Formula; Space group; Case; Method; Average lattice thermal conductivity at room temperature (BTE, r2SCAN) with the atomic mass of one element changed [W/(m·K)]; Maximum directional κL at room temperature from the r2SCAN phonon Boltzmann transport equation with one element's mass modified [W/(m·K)]; Lowest directional κL at room temperature (r2SCAN, phonon BTE, mass of one element altered) [W/(m·K)]; Ratio of maximum to minimum directional lattice thermal conductivity at room temperature from the Boltzmann transport equation with r2SCAN and an altered atomic mass for one element; Direction-averaged κL at room temperature without isotope scattering (r2SCAN phonon BTE, modified atomic mass for one element) [W/(m·K)]; r²SCAN BTE mode-averaged phonon linewidth normalized by frequency at room temperature with mass substitution on one element [%]
rhombohedral WSi₂As₂P₂; R3m; temperature: 300, mass of: W, mass: 31.0; Boltzmann equation in r2SCAN+rVV10, with W's mass set to 31; 62.37; 90.93; 5.23; 17.38; 62.95; 0.31
monoclinic AlMoO₄; C2/m; temperature: 300, mass of: Mo, mass: 183.8; Boltzmann equation in r2SCAN, with Mo's mass set to 183.8; 25.11; 34.91; 14.45; 2.42; 26.58; 1.07
chalcopyrite magnesium silicon nitride; -; temperature: 300, grain: 20, mass of: Si, mass: 72.6; Boltzmann equation in r2SCAN+rVV10, with Si's mass set to 72.6; 63.45; 64.31; 63.02; 1.02; 67.06; 0.44
monoclinic CsInSe₂; C2/c; temperature: 300, mass of: Cs, mass: 23.0; Boltzmann equation in r2SCAN+rVV10, with Cs's mass set to 23; 0.43; 0.52; 0.25; 2.11; 0.43; 7.17
ZnAl2GeN4; I-42m; temperature: 300, mass of: Ge, mass: 28.1; Boltzmann equation in r2SCAN, with Ge's mass set to 28.1; 70.63; 72.67; 69.61; 1.04; 75.00; 0.40
SnGe2O6; P-31m; temperature: 300, mass of: Sn, mass: 72.6; Boltzmann equation in r2SCAN, with Sn's mass set to 72.6; 29.93; 30.88; 28.02; 1.10; 31.00; 0.82
tetragonal CuHg₂GaS₄; I-42m; temperature: 300, mass of: Ga, mass: 114.8; Boltzmann equation in r2SCAN, with Ga's mass set to 114.8; 1.24; 1.49; 0.73; 2.05; 1.24; 4.80
LiBe2BO4; I-4; temperature: 300, mass of: Li, mass: 21.0; Boltzmann equation in r2SCAN, with Li's mass set to 21; 61.14; 61.86; 59.69; 1.04; 64.85; 0.43
cubic ThIrSb; F-43m; temperature: 300, mass of: Ir, mass: 103.0; Boltzmann equation in r2SCAN, with Ir's mass set to 103; 1.74; 1.74; 1.74; 1.00; 1.74; 4.44
rhombohedral BeAlAsPo; R3m; temperature: 300, mass of: Al, mass: 9.0; Boltzmann equation in r2SCAN+rVV10, with Al's mass set to 9; 51.26; 59.48; 34.84; 1.71; 51.26; 0.30